Simulation summary

PBE0-D3(BJ)/SMD//B3LYP-D4 with no outer waters gives the conversion of [Hf(OH)4(H2O)2] to [Hf(NO2)(OH)3(H2O)2] in water with uptake of HNO2 and release of H2O (ligand, in any protonation state: nitrite) (remark: not checked against measurements, and ωB97M-V/SMD's mean absolute error on binding constants is 8.1 log units) a common logarithm of the reaction equilibrium constant at 25 °C of 5.8.

LC-ωPBE-D3(BJ)/SMD//B3LYP-D4 with no outer waters gives the ligand-exchange equilibrium [BF3(OH)]⁻ + HF ⇌ [BF4]⁻ + H2O in water (remark: not checked against measurements, and ωB97M-V/SMD's mean absolute error on binding constants is 8.1 log units) a common logarithm of the reaction equilibrium constant at 25 °C of 7.7.

PBE0-D3(BJ)/SMD//B3LYP-D4 with no outer waters predicts that the conversion of [TaF(OH)4(H2O)] to [TaF2(OH)3(H2O)] in water with uptake of HF and release of H2O (remark: not checked against measurements, and ωB97M-V/SMD's mean absolute error on binding constants is 8.1 log units) has a common logarithm of the reaction equilibrium constant at 25 °C of 8.5.

PBE0-D3(BJ)/SMD//B3LYP-D4 with no outer waters predicts that the ligand-exchange equilibrium [VO2(OH)2]⁻ + C4H6O6 ⇌ [VO2(C4H4O6)(H2O)]⁻ + H2O in water (ligand, in any protonation state: L-tartrate) (remark: not checked against measurements, and ωB97M-V/SMD's mean absolute error on binding constants is 8.1 log units) has a common logarithm of the reaction equilibrium constant at 25 °C of 1.6.

r²SCAN-D4/SMD//B3LYP-D4 with no outer waters and a literature proton hydration energy predicts that the reaction [HfCl3(OH)3]²⁻ + Cl⁻ + H⁺ ⇌ [HfCl4(OH)2]²⁻ + H2O in aqueous solution (remark: not checked against measurements, and ωB97M-V/SMD's mean absolute error on binding constants is 8.1 log units) has a common logarithm of the reaction equilibrium constant at 25 °C of 9.9.

DLPNO-CCSD(T)/CBS//B3LYP-D4 plus ωB97M-V/SMD solvation with no outer waters and a literature proton hydration energy gives the aqueous equilibrium [Hf(OH)4(H2O)2] + NO3⁻ + H⁺ ⇌ [Hf(NO3)(OH)3(H2O)3] (ligand, in any protonation state: nitrate) (remark: not checked against measurements, and ωB97M-V/SMD's mean absolute error on binding constants is 8.1 log units) a common logarithm of the reaction equilibrium constant at 25 °C of 2.0.

r²SCAN-D4/SMD//B3LYP-D4 with no outer waters predicts that the aqueous equilibrium [NbO(OH)3(H2O)2] + C2H8O7P2 ⇌ [NbO(C2H6O7P2)(OH)(H2O)2] + 2 H2O (ligand, in any protonation state: 1-hydroxyethane-1,1-diphosphonate) (remark: not checked against measurements, and ωB97M-V/SMD's mean absolute error on binding constants is 8.1 log units) has a common logarithm of the reaction equilibrium constant at 25 °C of 12.4.

PBE0-D3(BJ)/SMD//B3LYP-D4 with 12 explicit outer waters predicts that the conversion of [Ti(OH)4(H2O)2] to [TiF(OH)3(H2O)2] in water with uptake of HF and release of H2O (remark: not checked against measurements, and ωB97M-V/SMD's mean absolute error on binding constants is 1.8 log units) has a common logarithm of the reaction equilibrium constant at 25 °C of 7.0.